DFT results

compound  system  theory  remark  result
amorphous Al2O3 layer between (110)-oriented molybdenum electrodes with an additional 6.2 oxygen atoms per square nanometre  added O atom (bonded to 1 Al at 1.86 Å and 3 Mo at 2.08 to 2.19 Å; 1.1 Å outside the electrode's outer plane) at interstitial O (1.1 Å outside the electrode's outer plane) in a stack  LAK ΔSCF on r2SCAN geometries  atoms' shifts narrowly missed their lab check; one small model of the interface; the stack has a lower, rebuilt form; the oxide's binding energies are probably too high  Fermi-level-referenced O 1s binding energy (calibrated with one measured line) 530.53 eV
the reaction AlH3(N(CH3)3)* → AlH2(N(CH3)3)* + H* on Al-terminated θ-CuAl2(001) precovered with 1.1 iPr-amd per nm²  1.83 nm² cell, iPr-amd: N,N'-diisopropylacetamidinate  r2SCAN+rVV10//rev-vdW-DF2  the same calculation in rev-vdW-DF2 missed its lab check on clean surfaces' barriers; the saddle is mainly another motion than the bond's breaking; the clean surface's cell may differ in width  ΔΔE_TS (covered − clean, each vs. gas phase) 0.37 eV